Computed values

TASK gives Ti4Co3IrP4 [P-43m, #215] (in the Ti4Co3IrAs4 lattice) a median ħω of optical transitions of 3.679 eV.